First-principles data

formula & case & method & remark & result \\
\hline
β-Si3N4 (0001) facet functionalized with NH2 at 6.0/nm² and NH at 6.0/nm² & C atom (bonded to 3 H and Al) of intact adsorbed AlMeCl2, surface coverage 0.67 nm⁻² & PBEsol ΔSCF on r2SCAN+rVV10 geometries & not checked against measurements & core-level C 1s binding-energy shift (relative to C bonded to 3 H and Al in gaseous AlMeCl2) -2.97 eV \\
cyclo[CCHCH2CHCHCHCH2CH](ads) + O(ads) → cyclo[CCCH2CHCHCHCH2CH](ads) + OH(ads) on Rh(111) & - & harmonic transition-state theory on optB88-vdW//rev-vdW-DF2 & the same calculation in rev-vdW-DF2 missed its lab check on barriers & log10 of the forward rate constant in s⁻¹ (200 °C, per site at unit coverages) 0.3; log10 of the forward rate constant in s⁻¹ (300 °C, per site at unit coverages) 2.6; log10 of the forward rate constant in s⁻¹ (400 °C, per site at unit coverages) 4.2; log10 of the backward rate constant in s⁻¹ (300 °C, per site at unit coverages) 3.7 \\
polar orthorhombic (Pca21) ZrO2 with Gd on 12.5% of the cation sites, Si on 6.25% of the cation sites and compensating vacancies on 3.12% of the O sites & stress-free, one quasi-random Zr26Gd4Si2O62 cell, lowest unconstrained path found for polarization reversal in 32 formula units & HSE06 on r2SCAN+rVV10 geometries & the polar phase is strongly distorted; 4f levels left out & calculated band gap (at the transition state) 4.51 eV \\
atomic H adsorbed on Mo/N-terminated β-Mo2N(001) & - & rev-vdW-DF2 & - & net Bader charge on the adsorbate -0.43 e; work function change on adsorption (one adsorbate per 1.08 nm²) 0.01 eV; highest harmonic wavenumber of the adsorbate 743 cm-1 \\